Pb substituting for Al in Ca3Al3Si2NbO14 (space group P321) (1 in 6) was studied in DFT (LDA) (remark: doubtful: it includes the strain energy of another functional's geometry), where its substitution energy equals 7.69 eV.
Within HSEsol, LiCdBO3 (lithium cadmium borate) (space group P-1) is found to have a calculated smallest direct gap of 4.182 eV.
A neutral Cu interstitial in Rb2CuF5 (space group P4/mmm) (32-atom supercell, elemental reference states) was studied in DFT-HSE06, where its defect formation energy equals -3.65 eV.
Within SOGGA, a (100)-oriented LaRh2Si2N surface (space group I4/mmm) (4.0 Å thick film) is found to have a work function of 4.15 eV.
Within DFT-r2SCAN, As substituting for Se in Cd4SSeTe2 (space group I-42m) (1 in 4) is found to have a lattice constant a of 6.328 Å, a lattice constant c of 12.37 Å, a mean distance from the doped site to its 4 nearest neighbours of 2.644 Å and a change in volume per atom of -0.117 %.
SrLaIr (space group P21/m) was studied in vdW-DF-C09, where its density of states within about 0.4 eV of the Fermi level equals 0.559 states/eV per atom.
Within optPBE-vdW, Ta substituting for Ti in Zr3Ti3GeSi2 (space group P31m) (1 in 9) is found to have a density of states within about 0.4 eV of the Fermi level of 0.730 states/eV per atom.
The (110) surface of Ru2RhAl3 (space group P4/mmm) (4.2 Å film) was studied in DFT-HSE06, where its calculated band gap equals 0.00 eV.
A neutral Al-on-Pd antisite (site 3 of 4) in Zr2Pd9Al (space group P4/mmm) (24-atom cell) was studied in DFT-r2SCAN (remark: doubtful: the cell, or its vacuum, may be too small for this result), where its mean outward shift of the defect site's first shell of neighbours equals -0.031 Å and its largest shift of a host atom equals 0.062 Å.
Te on the Sb site (site 3 of 4) in ordered GaAs0.375Sb0.625 (space group Amm2) (1/10 substitution) was studied in r2SCAN+D3(BJ) (remark: doubtful), where its substitution energy equals 0.34 eV.
Within r2SCAN+D3(BJ), Cd5HgO6 (space group C2/m) is found to have a volume of 13.3 Å³ per atom.
The (101) surface of NbRu5Al4 (space group P4/mmm) (8.9 Å film) was studied in SG4 (remark: doubtful: it includes the strain energy of another functional's geometry), where its surface energy equals 2.94 J/m².